DFT results

At the LDA level, ordered Sr0.5Ba0.5HfO3 (#123) shows a heat of formation of -3.8 eV atom⁻¹.
At the GGA-PBE level, NbSSe (#160) (remark: doubtful: it includes the strain energy of another functional's geometry) shows a heat of formation of -1.0 eV atom⁻¹.